compound & system & method & remark & result \\
\hline
gaseous Hf(NMe2)3(NSi2H6) & name: tris(dimethylamido)(disilylamido)hafnium & B2GP-PLYP-D3(BJ)//ωB97X-D3(BJ) & not checked against measurements; the ion is at best metastable & adiabatic electron affinity Eea -0.40 eV; anion vertical electron detachment energy (VEDE) 0.82 eV \\
gaseous CoCp(C2H4) & name: (cyclopentadienyl)(ethylene)cobalt & ωB97M-V//ωB97X-D3(BJ) & not checked against measurements; unsure, as CCSD(T) disagrees & adiabatic electron affinity Eea 0.50 eV; anion vertical electron detachment energy (VEDE) 0.57 eV \\
gaseous TiO & name: titanium monoxide & B2GP-PLYP-D3(BJ)//ωB97X-D3(BJ) & this method's mean absolute error is over its lab check's limit & adiabatic electron affinity Eea 1.10 eV \\
gaseous TiCl3(NSi2H6) & name: trichloro(disilylamido)titanium & ωB97M-V//ωB97X-D3(BJ) & not checked against measurements; unsure, as CCSD(T) disagrees & adiabatic electron affinity Eea 2.75 eV; anion vertical electron detachment energy (VEDE) 3.29 eV \\